Computed values

We ran HISS on an O vacancy near the interface of Hf0.5Zr0.5O2 on SiO2 on Si(001) (3.6 Å into the amorphous Hf0.5Zr0.5O2 from interface 2, the first interface of SiO2 with Hf0.5Zr0.5O2, at a site bonded to 1 Hf + 3 Zr) (remark: one site in one model; shallow levels aren't counted; the defect moves or rebonds away from this site; a lower structure may be missing) and found that its energetically favored charge state with E_F at the VBM of silicon is 2 e and its defect charge state with the Fermi level at the Si conduction band edge is 0.00 e.
When interstitial O near the interface of a-SiO2 on a-InGaZnO4 (interface model 2) (1.1 Å into the amorphous SiO2 from interface 2, bonded to 1 In + 1 O at charge +1, bonded to 3 In at charge -2) is calculated with TASK (remark: one site in one model; includes a wider rearrangement of the stack; the defect moves or rebonds away from this site; not converged with the cell's size; its depth differs with its charge; the same calculation in HSE06 missed its lab check), the effective U for charge state 0 is 0.80 eV.
When a Cd_{Si} center in alpha-quartz silica (charge +1, spin 3/2, about C1 symmetry, nucleus: O with 1 Si at 1.67 Å, with the most spin) is calculated with HSE06 hybrid DFT (remark: a lower, rearranged state exists), the oxygen-17 hyperfine interaction tensor eigenvalue closest to zero is 18.9 MHz, the intermediate-magnitude principal value of the ¹⁷O hyperfine tensor is 20.9 MHz, the ¹⁷O A-tensor eigenvalue of largest magnitude is -109 MHz and the A_iso^core(¹⁷O) is 39.4 MHz.
We ran HSE06 ΔSCF on a Si atom (bonded to 3 O at 1.66 to 1.70 Å and 1 Zr at 2.88 Å; 1.4 Å from the defect's centre; 0.9 Å into the amorphous SiO2 from the interface) at an O vacancy (charge 0; 0.3 Å into the amorphous ZrO2 from the interface) in a stack of amorphous ZrO2 on an amorphous SiO2 substrate (remark: atoms' shifts narrowly missed their lab check; one small model of the interface; the frozen core made Si's shifts 12% too large in test molecules) and found that its Si 2p BE shift vs. the same atom without the defect is -1.40 eV.
When gaseous C2F2 (name: difluoroacetylene) is calculated with binary-encounter-Bethe (BEB) theory on G0W0 levels//ωB97X-D3(BJ) (remark: this method missed its lab check), the maximum total electron-impact ionization cross section is 5.68 Å².
When the (N_{B} + N_{B}) complex in h-boron nitride (at the measured lattice, charge -1, spin 1/2, about C1 symmetry, nucleus: N with 2 N at 1.42 Å, part of the defect and with the most spin) is calculated with HSE06 hybrid DFT (remark: a lower, rearranged state exists), the ¹⁴N principal hyperfine coupling constant (smallest in magnitude) is 13.5 MHz, the ¹⁴N principal hyperfine coupling constant (middle by magnitude) is 14.7 MHz, the ¹⁴N hyperfine A-tensor eigenvalue with the largest absolute value is 120 MHz and the core contribution to A_iso(¹⁴N) is -35.1 MHz.
We ran rev-vdW-DF2//r2SCAN+rVV10 on SiH2(NHtBu)2 adsorbed on hydroxylated bixbyite In2O3(111), with 3.4 bridging OH per nm² (coverage 0.56 per nm², reacted: split into SiC8H21N2 (on O) and H (on O), 1 Si-H bond opened) (remark: not checked against measurements; electrons probably enter the slab's conduction band, so it's sensitive to the cell and method; other products may be lower) and found that its adsorption energy with surface reaction, referenced to the gas-phase molecule (exothermic negative) is -2.42 eV.
We ran HSE06 hybrid DFT on the (Cu_{i} + Lu_{Hf}) complex in monoclinic hafnium oxide (in its lowest form at each charge) (remark: not checked against measurements) and found that its charge-state transition level (2+/+) referenced to the VBM is 0.86 eV, its rate of change with pressure of E_T − E_V for the (+2/+1) level is -5 meV/GPa and its pressure coefficient of the energy separation from the (+2/+1) level up to the CBM is 5 meV/GPa.
We ran r2SCAN meta-GGA on Ga-site Fe at a perfect 60° dislocation with Ga core in gallium arsenide [No. 216] (Burgers vector 1/2⟨110⟩, line along ⟨110⟩, glide plane (111), core structure: glide set, with a 5/7 ring and a single period, one defect per 16.0 Å of line) (remark: this method missed its lab check in Si; includes the potential of a charged line, which depends on the cell) and found that its defect–dislocation binding energy at E_F = E_V + 0.16 eV, positive for attraction is 0.23 eV and its defect–dislocation binding energy at E_F = E_V + 0.72 eV, positive for attraction is 0.45 eV.
When Cl2 on fluorinated m-ZrO2(-111), surface F density 18.0 × 10¹⁴ cm⁻² (coverage 0.75 per nm², intact) is calculated with RPBE-D3//r2SCAN+rVV10 (remark: not checked against measurements; the surface is metastable, as it has a lower form), the binding energy to the surface (negative if bound) is -0.16 eV.
When Cu(CH3C(O)CHC(CH2)O)(acac) adsorbed on Al/Cu-terminated η2-CuAl(001) (axes b < c < a) (acac: acetylacetonate) is calculated with rev-vdW-DF2, the adsorbate net charge from Bader charge analysis is -2.80 e, the Δφ on adsorption at 1.48 nm² per adsorbate is -0.91 eV and the highest harmonic vibrational frequency of the adsorbate is 3101 cm-1.
When Mn segregated to the coincidence interface between Ir(111) and N-terminated wurtzite AlN(000-1) (substituting on the most compressed Ir site, one solute atom per 0.77 nm², matched at 4:3 surface cells, rotated by 30°, AlN strained by 1% and 1%) is calculated with r2SCAN meta-GGA (remark: not checked against measurements; an idealized interface, with no sites tried inside the AlN), the segregation energy from substitutional solution in bulk iridium (negative when the solute is bound) is 0.25 eV.
When the reaction NiO(tmeda)* → Ni(tmeda)* + O* on Ni(111) (tmeda: tetramethylethylenediamine) is calculated with r2SCAN+rVV10//rev-vdW-DF2 (remark: the same calculation in rev-vdW-DF2 missed its lab check; the saddle has no imaginary mode on a rigid slab; the top lies below the separated reactants or products), the intrinsic activation energy of the surface step, from the adsorbed reactant is -0.10 eV.
When a Pd_{N} center in diniobium nitride [No. 162] (the lowest of the inequivalent sites, rich limits set by the pure elements or spontaneous vacancies, ignoring other compounds) is calculated with optB86b-vdW on r2SCAN geometries (remark: not checked against measurements), the defect formation energy of dissolved Pd, Nb-rich chemical potentials, bulk Pd reference is 4.14 eV and the defect formation energy of dissolved Pd, N-rich chemical potentials, bulk Pd reference is 7.29 eV.
When a Se_{O} center in magnesium aluminate spinel is calculated with DD-RSH-CAM (remark: the host's gap may be too wide), the charge-state transition level (4+/2+) referenced to the VBM is 2.58 eV and the charge-state transition level (4+/2+) under the CBM is 6.65 eV.
We ran r2SCAN+rVV10//rev-vdW-DF2 on loss of one H from AlH3(N(CH3)3)* to form AlH2(N(CH3)3)* and H* on Al-terminated NiAl(100) (remark: this method puts whole depositions too far uphill) and found that its reaction energy with each species adsorbed separately is 0.14 eV.
We ran PBEsol on HSE06 geometries on a Ni_{Si} center in disilicon dinitride oxide [No. 36] (charge -2, spin 1, about C1 symmetry) and found that its N↑ − N↓ summed over all N atoms is 0.32 electrons, its N↑ − N↓ summed over all Ni atoms is 1.52 electrons, its N↑ − N↓ summed over all O atoms is 0.10 electrons and its N↑ − N↓ summed over all Si atoms is 0.06 electrons.
We ran HSE06-D3(BJ)//r2SCAN+rVV10 on the reaction Sn(dmae)2* + F* + Hdmae(g) → Sn(dmae)3* + HF(g) (dmae = 2-dimethylaminoethoxide) at a top Sn atom (originally bonded to 5 O and 1 F) on fluorinated rutile SnO2(110), with 9.3 F per nm² (1.29 nm² cell) (remark: not checked against measurements; a ligand is more a radical than an anion; a state may be metastable; crowded by its periodic images; its electronic state is in doubt; sensitive to the slab's thickness) and found that its ΔE_uptake of the ligand is -0.47 eV.
When V_N defect in the interface region of SiO2 on GaN(1-100) (1.8 Å into the GaN from interface 2, at a site bonded to 4 Ga) is calculated with TASK (remark: one site in one model; shallow levels aren't counted; the defect moves or rebonds away from this site; a charge may be bound only by the small cell), the most stable defect charge state with the Fermi energy at the valence-band maximum of GaN is 3 e.
We ran r2SCAN meta-GGA on cleavage fracture on (001) planes in titanium dioxide [No. 141] (anatase structure, cut between atomic planes 1.58 Å apart, with O outermost on both sides) and found that its surface broken bond density D_b is 14.0 per nm² and its longitudinal elastic constant normal to the plane is 210 GPa.
We ran LC-ωPBE-D3(BJ)/SMD//B3LYP-D4 on Si-H bond oxidation by HO2⁻ in water (Si cluster model Si(SiH3)3-H) (6 further explicit waters, etchant at 1 mol/L, an alternative to the lowest path found, multistep oxidation) (remark: this method missed its lab check) and found that its Δ‡G at 25 °C (greatest increase from the reactants or any preceding local minimum) is 134.3 kJ/mol.
When the band of the rock of CH3 bonded to Si (the 3rd highest in wavenumber of 3 such; one mode per cell) at the reacting site after the step SiMe3(NMe2) → SiMe3* + NMe2* on clean β-Si3N4(0001) surface (1.5 nm² cell) is calculated with GGA-PBEsol (remark: such values missed their lab check in r2SCAN+rVV10; the product may have lower forms), the harmonic frequency is 719 cm-1.
When a top Sn atom (originally bonded to 6 F) carrying 4 NH2 (the surface has 4 F fewer) on SnF4(001) (1.65 nm² cell) is calculated with r2SCAN+rVV10 (remark: a state may be metastable), the Bader charge of the Sn atom is 2.43 e, the total ligand charge from Bader analysis is -1.63 e, the outward atomic displacement of Sn is -0.70 Å, the minimum Sn-surface bond length is 2.32 Å and the remaining surface coordination of the Sn atom, ligands excluded is 1.
We ran binary-encounter-Bethe (BEB) theory on G0W0 levels//ωB97X-D3(BJ) on gaseous AlMe2(StBu) (name: (tert-butanethiolato)dimethylaluminium) (remark: not checked against measurements) and found that its total electron-impact ionization cross section at 10 eV is 0.261 Å², its total electron-impact ionization cross section at 12 eV is 1.38 Å², its total electron-impact ionization cross section at 15 eV is 4.32 Å², its total electron-impact ionization cross section at 20 eV is 10.5 Å², its total electron-impact ionization cross section at 30 eV is 18.9 Å² and its total electron-impact ionization cross section at 50 eV is 25.0 Å².
When a Si atom (in Cl3Si; bonded to 3 Cl, and to As of the surface) of reacted SiCl4 (split into Cl3Si (on As) and Cl (on Ga)) on pristine In0.5Ga0.5As(110) (coverage 0.69 per nm²) is calculated with r2SCAN+rVV10 (remark: the alloy is an ordered stand-in; other products may be lower), the min. Si-Cl bond distance is 2.03 Å, the Si-Cl bond length (max) is 2.08 Å, the r(Si_ads–As_surf) is 2.31 Å and the height above the topmost non-hydrogen atom of the adsorbate-free surface is 1.3 Å.
When bulk InP (F-43m) in which N substitutes for 6.25% of the P (N_N = 1.2×10²¹ cm⁻³) (periodic array of neutral dopants, at the undoped r2SCAN+rVV10 lattice, no spin-orbit coupling) is calculated with HSE06 on r2SCAN geometries (remark: not checked against measurements), the ΔE of the lowest split CBM level (doped minus undoped) is -0.579 eV, the lowest-sublevel spectral weight of the split conduction band minimum (CBM) is 80 %, the doping-induced shift of the second-lowest level of the split conduction band edge is 1.084 eV, the spectral weight of the second-lowest CBM-derived level is 10 %, the doping-induced shift of the third-lowest sublevel of the split conduction band edge is 1.749 eV and the spectral weight of the third-lowest level into which the conduction band edge splits is 7 %.
We ran harmonic transition-state theory on rev-vdW-DF2 on the reaction Ir(EtCp)(chd)* + O* → Ir(chd)* + cyclo[C(CH2CH3)(O)CHCHCHCH]* on Ir(211) (chd: 1,3-cyclohexadiene) (remark: this method missed its lab check on barriers; a much lower path may exist; only an estimate, as no saddle converged) and found that its log10 of the site-normalized backward rate constant in s⁻¹ at unit coverages, 300 °C is -24.2.
We ran optB88-vdW//rev-vdW-DF2 on the reaction CH3CH2I* → CH3CHI* + H* on Mo(110) precovered with 10.7 F per nm² (1.12 nm² cell) (remark: the same calculation in rev-vdW-DF2 missed its lab check on clean surfaces' barriers; the layer rearranges into a higher form than its reference, and a lower one may exist; an adsorbed state may be short-lived; the layer has a lower arrangement that the search missed) and found that its reverse barrier referenced to the products adsorbed separately is 1.07 eV.
We ran G0W0@ωB97X-D3(BJ)//ωB97X-D3(BJ) on gaseous PO(OMe)2 (name: dimethoxooxophosphorus) (remark: not checked against measurements) and found that its vertical ionization energy from occupied level 7 (counted from the HOMO, degenerate levels as one) is 13.4 eV, its vertical ionization energy from occupied level 8 (counted from the HOMO, degenerate levels as one) is 13.5 eV, its vertical ionization energy from occupied level 9 (counted from the HOMO, degenerate levels as one) is 14.0 eV, its vertical ionization energy from occupied level 10 (counted from the HOMO, degenerate levels as one) is 15.0 eV, its vertical ionization energy from occupied level 11 (counted from the HOMO, degenerate levels as one) is 15.4 eV and its vertical ionization energy from occupied level 12 (counted from the HOMO, degenerate levels as one) is 15.5 eV.
We ran harmonic transition-state theory on optB88-vdW//rev-vdW-DF2 on SiF3CH3(a) → SiF2CH3(a) + F(a) on Ti5Si3(0001)-Si/Ti (remark: the same calculation in rev-vdW-DF2 missed its lab check on barriers; the program warned about an electronic state) and found that its log10 of the forward rate constant in s⁻¹ at 200 °C is 12.4, its log10 of the forward rate constant in s⁻¹ at 300 °C is 12.4, its log10 of the forward rate constant in s⁻¹ at 400 °C is 12.4, its log10 of the site-normalized backward rate constant in s⁻¹ at unit coverages, 300 °C is -0.9 and its log10 of the probability of reaction per surface impingement from the gas at 300 °C is 0.0.
We ran HSE06 on r2SCAN geometries on a Ga atom (bonded to 4 O; 2.45 Å from the defect) at two interstitial H from a split H2 (charge 0; as one H on metal and a hydroxyl; the metals nearest to either H are Zn at 1.7 Å, Zn at 1.7 Å, Zn at 2.3 Å, Ga at 2.4 Å and Ga at 2.6 Å) in InGaZnO4 (amorphous, low density, 5.53 g/cm³) (remark: such values missed their lab check; a learned potential made the glass) and found that its nuclear quadrupole coupling constant C_Q of ⁷¹Ga is -11.5 MHz.
When an antiparallel bilayer of H-WTe2 on PtS2 with its upper layer shifted 1/6 of the cell's long diagonal from AbC CbC stacking (sites lettered from the bottom, anions in capitals, strained to a common lattice, AbC AcA is at 1/3) is calculated with r2SCAN+rVV10 (remark: not checked against measurements), the energy relative to AbC AcA stacking is 69.00 meV per unit cell, the d_int (distance between the layers' facing atomic planes) is 3.661 Å and the potential step (top vacuum minus bottom vacuum) is 211.6 mV.